Computed values

Formula, System, Functional, Mayer bond index of the former H–H bond in the product, r(Rh–H) for the bond formed in the product [Å], MBO of the newly formed Rh–H bond in the product
gas-phase oxidative addition Rh(hfac)(CO)₂ + H₂ -> RhH₂(hfac)(CO)₂ (hfac = hexafluoroacetylacetonate), hfac: hexafluoroacetylacetonate, ωB97X-D3(BJ), 0.00, 1.54, 0.90